a free-standing (101) film of 4 cation layers cut from polar orthorhombic (Pca21) ZrO2, polar axis c, with 1 × (OH⁻ added on the positive face and H⁺ added on the negative face) per 37 Å² cell / PBEsol on r2SCAN+rVV10 geometries (remark: not checked against measurements; sensitive to the arrangement of H) / vacuum-level shift on going from the negatively to the positively polarised face: -0.19 eV
vacuum-separated Hf0.5Zr0.5O2 (101) slab containing 8 cation planes and constructed from the non-centrosymmetric orthorhombic structure (space group Pca2_1), polar c axis, alternating Hf/Zr planes, F⁻ and H⁺ added to the positive and negative faces respectively, 1 of each per 37 Å² surface cell / PBEsol on r2SCAN+rVV10 geometries (remark: not checked against measurements; sensitive to the arrangement of H) / vacuum-level shift on going from the negatively to the positively polarised face: 0.79 eV